Simulation summary

crystal  system  method  remark  Cl 2p3/2 binding energy minus that of Cl bonded to Ti in gaseous TiCl$_4$ [eV]
bare m-ZrO$_2$(-111) surface  Cl atom (in Cl3Ti; bonded to Ti, and to Zr of the surface) of the adsorbed product of the step TiCl3* → TiCl2* + Cl* (earlier: TiCl4 dissociates at its bond to Cl), at a coverage of 0.75/nm²  PBEsol ΔSCF on r2SCAN+rVV10 geometries  not checked against measurements; the product may have lower forms  -1.69